Nb₃Te₀.₂₅Rh₀.₇₅ [No. 223], random-alloy phase by r2SCAN => V/N 17.4 A^3/atom
hexagonal Y₂O₃ [No. 164], substitutional carbon impurity at the oxygen site (CO), Wyck. 1a, frac. coords. 0 0 0 by DD-RSH-CAM (remark: further charges may be stable) => (−1/+1) thermodynamic transition level above the valence band edge 3.73 eV, (−1/+1) thermodynamic transition level below the conduction band edge 3.28 eV, (−2/−1) thermodynamic transition level above the valence band edge 4.43 eV, (−2/−1) thermodynamic transition level below the conduction band edge 2.59 eV
Cd₄TeSe₃ [No. 25] by r2SCAN+rVV10 => calculated smallest direct gap including spin–orbit coupling (SOC) 0.71 eV
SnGe₃O₈ [No. 71], substitutional aluminum impurity at the tin site (AlSn) by HSE06 (remark: further charges may be stable) => zero-phonon line for electron capture in charge state 0 2.70 eV, dFC (electron capture, initial charge state 0) 1.41 eV, avg. phonon energy (e⁻ capture at q = 0) 65 meV, HR factor S, lower limit (e⁻ capture, charge state 0) 21.8, classical electron capture barrier for charge state 0 0.29 eV, PL peak position for radiative electron capture by the 0 charge state 1.29 eV
TiTa₄W₃ [No. 47], (011) surface, top layer TaW, then TaW and TaW and, on the other side, top layer TiTa, then TaW by r2SCAN => average surface energy of the two slab faces 3.06 J/m², mean direction-averaged surface stress (tensile positive) 2.5 N/m
Mg2ZnSe2S [Cmc21], Al on Mg's site by DD-RSH-CAM (remark: further charges may be stable) => (−1/+1) thermodynamic transition level above the valence band edge 4.15 eV, (−1/+1) thermodynamic transition level below the conduction band edge 0.24 eV
quartz-type GeO₂, substitutional fluorine impurity at the oxygen site next to a substitutional yttrium impurity at the germanium site (FO–YGe) by HSE06 => (0/+1) thermodynamic transition level above the valence band edge 1.23 eV, (0/+1) thermodynamic transition level below the conduction band edge 4.24 eV, (−2/0) thermodynamic transition level above the valence band edge 5.12 eV, (−2/0) thermodynamic transition level below the conduction band edge 0.34 eV
CuInZrSe₃ [No. 63], substitutional cobalt impurity at the zirconium site (CoZr) by r2SCAN with HSE06 band edges (remark: further charges may be stable) => N_unpaired (q = -2) 3, N_unpaired (q = -3) 2
Ba3NF3 [P21/m], (10-1) surface, ending in F over F and Ba, from the bulk band edges by HSE06 => IP 3.08 eV
Sc(TeO₃)F [No. 52], scandium antisite on the tellurium site (ScTe) by r2SCAN with HSE06 band edges => (−1/0) thermodynamic transition level above the valence band edge 1.60 eV, (−1/0) thermodynamic transition level below the conduction band edge 2.99 eV
FeSnF₄ [No. 2], (001) surface, top layer Sn, then 2 F, from the bulk band edges by HSE06 => CBM depth below vacuum 2.10 eV
HfO2, Sn migration by the interstitial mechanism, polar orthorhombic, charge 0 by RPA+ on HSE06's orbitals (remark: this method missed its lab check) => ΔEm ([1 0 0] direction) 1.48 eV
γ-Sr₂GeSe₄, selenium vacancy (VSe), crystallographic site 8c, frac. coords. [0.06, 0.28, 0.14] by r2SCAN+rVV10 with HSE06 band edges (remark: further charges may be stable) => N_unpaired (q = +2) 0.00, N_unpaired (q = +1) 1, N_unpaired (q = 0) 0.00
CrZrF₆ [No. 139], neutral chromium vacancy (VCr), Cr-rich regime by r2SCAN+U => ΔEf 1.95 eV
quartz (SiO₂) [No. 154], substitutional germanium impurity at the silicon site next to a substitutional sulfur impurity at the oxygen site (GeSi–SO) by r2SCAN (remark: the host may rearrange around Ge_Si–S_O(-2)) => (−2/−1) thermodynamic transition level above the valence band edge 6.01 eV
Be₂GeSiP₄ [No. 82], hydrogen interstitial defect (Hᵢ) by HSE06 => (−1/+1) thermodynamic transition level above the valence band edge 1.26 eV, (−1/+1) thermodynamic transition level below the conduction band edge 0.32 eV